Calculated properties

Within optB88-vdW//rev-vdW-DF2, CH3C(CH3)O* dissociation to CH3C(CH2)O* + H* at the (111) surface of copper (remark: not checked against measurements) is found to have a ΔEr (each adsorbed species calculated separately) of 0.36 eV. Within r2SCAN+rVV10, the reaction O-H* + MoO2Cl2 → O-MoO2Cl* + HCl at a full inhibitor layer of butyltrihydroxysilane (bound by Si(nBu)(OH)3 + OH* → SiC4H11O3* + H2O; 3.6 per nm²), less one molecule per cell, on amorphous Al2O3 with 7.2 OH per nm² (1.11 nm² cell) (remark: not checked against measurements; one patch of a glass that a learned potential made; the slab has a lower form) is found to have an E(adsorbed products) − E(separated reactants) of -0.94 eV. Within RPBE//rev-vdW-DF2, SiF3CH3* dissociation to SiF2CH3* + F* at the (110) surface of molybdenum (remark: not checked against measurements) is found to have a ΔEr (each adsorbed species calculated separately) of -0.32 eV. The reaction O-H* + HfCp(NMe2)3 → O-Hf(C5H5)(NMe2)2* + HNMe2 (HfCp(NMe2)3 = (cyclopentadienyl)tris(dimethylamido)hafnium) at a full inhibitor layer of butyl(dimethylamino)dimethylsilane (bound by SiMe2(nBu)(NMe2) + H* → SiC6H15* + C2H7N; 2.1 per nm²) on a-SiO2 slab with 4.1 surface OH per nm² (1.45 nm² periodic slab model) was studied in rev-vdW-DF2//r2SCAN+rVV10 (remark: not checked against measurements; a spectator ligand has slipped on or left its metal; one patch of a glass that a learned potential made; the slab has a lower form), where its E(adsorbed products) − E(separated reactants) equals 0.24 eV. Within ωB97M-V//r2SCAN+rVV10, the reaction C5H7O2* + H* → Hacac at a full inhibitor layer of acetylacetone (enol) (bound by Hacac + OH* → C5H7O2* + H2O; 2.0 per nm²) on a-TiO2 slab with 4.1 surface OH per nm² (1.46 nm² periodic slab model) (remark: r2SCAN+rVV10 missed its lab check on layers' densities and losses; one patch of a glass that a learned potential made) is found to have a ΔE_rxn to the adsorbed products of 0.29 eV, a ΔE_rxn (separated products) of 2.01 eV and an energy required to desorb the gaseous product of 1.72 eV. The etch step (*Si)GeHCl2 → *SiCl + GeHCl(g) (GeHCl leaving) on Si(111) capped by a monolayer of H, one on each topmost Si (in-plane supercell area: 1.15 nm2) was studied in ωB97M-V//r2SCAN+rVV10 (remark: r2SCAN+rVV10 missed its lab check on desorption), where its E_rxn to the isolated products equals 1.27 eV and its ΔE_des of the gaseous product equals 0.43 eV. Within RPBE//r2SCAN+rVV10, the reaction RuO4 → RuO3* + O* (dissociative adsorption) on bare W(110) (1.13 nm² cell) (remark: not checked against measurements; other bonds change too) is found to have a reaction energy ΔE, separated reactants → product of -6.97 eV. Within optB88-vdW//rev-vdW-DF2, BHCl* dissociation to BCl* + H* at the (111) surface of rhodium (remark: not checked against measurements) is found to have a ΔEr (each adsorbed species calculated separately) of -0.84 eV. The reaction BuSH → SBu* + H* (by S-H scission; BuSH = butanethiol) on Ru (10-10), bare (0.92 nm² periodic slab model) was studied in rev-vdW-DF2//r2SCAN+rVV10 (remark: not checked against measurements; its electronic state is in doubt; r2SCAN+rVV10's magnetism here may be an artefact), where its E(adsorbed products) − E(separated reactants) equals -3.09 eV. the reaction Co(iPr-amd)2* → Co(CH3CH(CH3)NC(CH2)NCH(CH3)CH3)(iPr-amd)* + H* on Si-terminated CoSi2(111) (iPr-amd: N,N'-diisopropylacetamidinate) was studied in r2SCAN+rVV10//rev-vdW-DF2 (remark: this method puts whole depositions too far uphill; may be bound too weakly, as this method favours another spin), where its ΔEr (each adsorbed species calculated separately) equals -0.98 eV. Within RPBE//rev-vdW-DF2, the dissociation of adsorbed AlH(N(CH3)3) into adsorbed AlH and adsorbed N(CH3)3 on Ni(111) (remark: this method puts whole depositions too far uphill) is found to have a ΔEr (each adsorbed species calculated separately) of 0.48 eV. the reaction Rh(CH3C(O)CHC(CH2)O)(acac)2* → Rh(acac)2* + CH3C(O)CHC(CH2)O* on Si-terminated MnP-type RhSi(011) (axes b < a < c) (acac: acetylacetonate) was studied in RPBE//rev-vdW-DF2 (remark: this method puts whole depositions too far uphill), where its ΔEr (each adsorbed species calculated separately) equals -1.45 eV. dissociation of adsorbed Ta(CH3)3Cl into Ta(CH3)3* and Cl* on Al-terminated Al3Ta(110) was studied in optB88-vdW//rev-vdW-DF2 (remark: this method puts whole depositions too far uphill), where its ΔEr (each adsorbed species calculated separately) equals 0.30 eV. H loss from SiH3Br* to give SiH2Br* and H* on the Si-terminated (10-11) facet of hexagonal-phase MoSi2 was studied in RPBE//rev-vdW-DF2 (remark: not checked against measurements), where its ΔEr (each adsorbed species calculated separately) equals -0.52 eV. Within r2SCAN+rVV10//rev-vdW-DF2, cyclo[CH2CH2CH2CH2CH2CH2CHCH]* → cyclo[CH2CH2CH2CHCH2CH2CHCH]* + H* on Si-terminated IrSi(011) (b < a < c) (remark: not checked against measurements) is found to have a ΔEr (each adsorbed species calculated separately) of -0.46 eV. the reaction acac* + HI* → Hacac* + I* on Ir(111) (Hacac: acetylacetone (enol), acac: acetylacetonate) was studied in r2SCAN+rVV10//rev-vdW-DF2 (remark: not checked against measurements), where its ΔEr (each adsorbed species calculated separately) equals -1.89 eV. The etch step PF3(g) → F (on 1 Hf) + PF2 (on 2 Hf and 1 O) (PF3 breaking its P-F bond) on pristine monoclinic HfO2(-111) (in-plane supercell area: 1.31 nm2) was studied in RPBE//r2SCAN+rVV10 (remark: not checked against measurements), where its ΔE_rxn (separated reactants → product) equals -0.17 eV. Within RPBE//rev-vdW-DF2, the reaction Mo((CH3)3CNH)(NH)* → Mo((CH3)3CNH)N* + H* on Mo/N-terminated β-Mo2N(001) (remark: this method puts whole depositions too far uphill) is found to have a ΔEr (each adsorbed species calculated separately) of 0.17 eV. Within rev-vdW-DF2, cyclo[C(CH2CH3)(SiI)CHCHCHCH]* decomposition to adsorbed ethylcyclopentadienyl and SiI* over Ni/Si-terminated NiSi(111) (remark: not checked against measurements) is found to have a ΔEr (each adsorbed species calculated separately) of -1.00 eV. the cyclo[CH2CH2CH2CH2CH2](a) → cyclo[CH2CH2CH2CH2CH](a) + H(a) step on a NiSi2(111) slab with Si termination was studied in optB88-vdW//rev-vdW-DF2 (remark: not checked against measurements), where its ΔEr (each adsorbed species calculated separately) equals -0.42 eV. Within optB88-vdW//rev-vdW-DF2, the elementary step Al(CH3CH(CH2)CH3)3* + IrF6* → Al(CH3CH(CH2)CH3)3F* + IrF5* on IrAl(110) with mixed Al/Ir termination (remark: this method puts whole depositions too far uphill; the surface itself rearranges; a bond is so stretched that an adsorbate may be little more than its pieces) is found to have a ΔEr (each adsorbed species calculated separately) of -2.78 eV. Within optB88-vdW//r2SCAN+rVV10, the reaction [C5H7O2]* + Ru(PhEt)(Et-chd) → [C5H7O2]Ru(PhEt)* + Et-chd (Ru(PhEt)(Et-chd) = (1-ethyl-1,4-cyclohexadiene)(ethylbenzene)ruthenium) at a full inhibitor layer of acetylacetone (enol) (bound by Hacac + NH2* → C5H7O2* + NH3; 3.4 per nm²) on amorphous Si3N4 with surface densities of 4.3 NH2 and 4.3 NH per nm² (1.16 nm² periodic slab model) (remark: not checked against measurements; its edge-sharing tetrahedra may be unusually reactive; one patch of a glass that a learned potential made; the slab has a lower form) is found to have an E(separated products) − E(separated reactants) of 1.97 eV. Within r2SCAN+rVV10//rev-vdW-DF2, the elementary step H2O* → OH* + H* at the N/Ti-terminated (100) surface of TiN (remark: not checked against measurements) is found to have a ΔEr (each adsorbed species calculated separately) of -0.32 eV. The reaction [C4H10O3P]H* + Hf(NMe2)4 → [C4H10O3P]Hf(NMe2)3* + HNMe2 (Hf(NMe2)4 = tetrakis(dimethylamido)hafnium) at a full inhibitor layer of butylphosphonic acid (bound by BuPO3H2 → PC4H10O3* + H*; 3.8 per nm²) on clean C54-TiSi2(001) (1.57 nm² periodic slab model) was studied in optB88-vdW//r2SCAN+rVV10 (remark: not checked against measurements; other bonds change too; the slab has a lower form), where its E(adsorbed products) − E(separated reactants) equals -1.56 eV and its E(separated products) − E(separated reactants) equals -0.55 eV. The reaction SiH2* → SiH* + H* (decomposition of an adsorbed fragment; the group's H moves to a surface Si atom that is bonded to its site) bridging neighbouring atoms of two dimers in one row (Si and Si) on otherwise clean Si(001)-2×1, with one P atom just under the site (2.36 nm² cell) was studied in RPBE//r2SCAN+rVV10 (remark: not checked against measurements), where its ΔE_rxn equals 0.07 eV and its E_rxn to the product, at the best site located equals -0.23 eV. The reaction Si-O + NH3 → Si-NH2 + H-O of one molecule with one Si-O bond in a-Si2N2O (one site picked for a low-lying TS, d(Si–O) = 1.63 Å, ∠Si–O–Si = 122°, attacked Si bound to 3 O + 1 N, leaving O to 2 Si) was studied in rev-vdW-DF2 on r2SCAN+rVV10 geometries (remark: the same calculation in r2SCAN+rVV10 missed its lab check on reaction energies; a learned potential made the glass; the attacked bond doesn't fully break), where its energy of the product minus that of the free molecule plus the empty glass equals 0.09 eV. The reaction Mg-O + H2O → Mg-OH + H-O of one molecule with one Mg-O bond in amorphous MgAl2O4 (at one 2.27 Å bond picked for a low transition state, with the attacked Mg bonded to 5 O, and the leaving O to 2 Al and 2 Mg at angles of 86°, 89° and 127° to the bond) was studied in r2SCAN on r2SCAN+rVV10 geometries (remark: the same calculation in r2SCAN+rVV10 missed its lab check on reaction energies; a learned potential made the glass; other bonds change too; the search is unsure in glasses with a metal), where its energy of the product minus that of the free molecule plus the empty glass equals -0.23 eV. Within optB88-vdW//rev-vdW-DF2, the elementary step AlH2I* → AlHI* + H* at the Al/Co-terminated (110) surface of CoAl (remark: this method puts whole depositions too far uphill) is found to have a ΔEr (each adsorbed species calculated separately) of -0.21 eV. the surface reaction SiBrN(CH3)2_ads → N(CH3)2_ads + SiBr_ads on NbSi2(10-12), Si termination was studied in RPBE//rev-vdW-DF2 (remark: not checked against measurements), where its ΔEr (each adsorbed species calculated separately) equals -0.41 eV. Within optB88-vdW//rev-vdW-DF2, the surface step NH* + O* → OH* + N* over Si-terminated Mo5Si3(110) (remark: not checked against measurements) is found to have a ΔEr (each adsorbed species calculated separately) of 0.94 eV. dissociation of adsorbed SiF2I2 into SiF2I* and I* on Si-terminated Mo3Si(110) was studied in optB88-vdW//rev-vdW-DF2 (remark: not checked against measurements), where its ΔEr (each adsorbed species calculated separately) equals -0.65 eV. the elementary step SiCl2I2* → SiCl2I* + I* at the Co/Si-terminated (100) surface of CoSi was studied in RPBE//rev-vdW-DF2 (remark: not checked against measurements; an adsorbed state has a lower form, perhaps behind a barrier), where its ΔEr (each adsorbed species calculated separately) equals -1.46 eV.